Calculations on a surface Si atom (bonded to 3 Co and 3 Si, and to Si of the adsorbate; level with the adsorbate-free surface's top heavy atom) beside intact adsorbed SiI4 on uncovered (111) face of CoSi2 with a terminal silicon–cobalt–silicon trilayer (surface coverage 0.91 nm⁻²) with r²SCAN on r²SCAN+rVV10 geometries (remark: at best metastable, as a reacted form is lower) yield a ground-state Bader charge of Si of 0.49 e and a Bader charge of Si with the core hole (hole charge included) of -0.58 e.
Calculations on a surface Si atom (bonded to Si and 4 Ti, and to Sn of the adsorbate; level with the adsorbate-free surface's top heavy atom; one of 2 alike) beside reacted SnCl4 (split into Cl2Sn (on Si and Ti) and 2 × Cl (on Ti)) on pristine C54 TiSi2(001) (surface coverage 0.64 nm⁻²) with r²SCAN on r²SCAN+rVV10 geometries (remark: the thin slab distorts; the surface is metastable, as it has a lower form; other products may be lower) yield a ground-state Bader charge of Si of -0.58 e and a Bader charge of Si with the core hole (hole charge included) of -1.06 e.